Computed values

crystal  symmetry  system  theory  remark  result
Ru  Fm-3m  neutral H interstitial, 27-atom cell  RPBE  -  density of states within about 0.4 eV of the Fermi level 1.002 states/eV per atom
(001)-oriented nickel monoaluminide surface  P213, #198  6.9-Å-thick slab  PBE  -  mean distance to the nearest neighbour 2.400 Å; distance between the film's outermost nuclei 5.353 Å; shortest distance between two atoms 2.372 Å
fluorite-type niobium dihydride  -  neutral Nb vacancy, niobium-rich, 48 atoms/cell  LDA  doubtful: it includes the strain energy of another functional's geometry  defect formation energy 2.16 eV
Ca3PbF8  Pm-3m  neutral O interstitial, 24-atom cell, from the pure elements  PBE  doubtful: a label or description may not fit the structure that was computed  defect formation energy 3.39 eV
In5As3Sb2  Cm  neutral As-on-Sb antisite (site 1 of 2), 30-atom cell, from the pure elements  PBE  doubtful: it includes the strain energy of another functional's geometry  defect formation energy -0.53 eV
TiNbCN  R3m, #160  neutral C self-interstitial, 28 atoms/cell  PBEsol  -  largest shift of a host atom 0.399 Å
(110)-oriented Ba2AgSb surface  Fm-3m, #225  11.6-Å-thick slab  PBE0@PBE  -  electron affinity 2.17 eV
NbWTe4  Cm  sheet, 1 layer  MACE-MPA-0 (machine-learned potential)  doubtful: it includes the strain energy of another functional's geometry  energy of formation -0.27 eV per atom